Crystal  Space group  System  Theory  Calculated minimum direct band gap [eV]
ordered Ba0.5Ca0.5Al2Se2Te2  C222, orthorhombic  uniaxial strain ε = -0.75% along [010]  HSE  3.309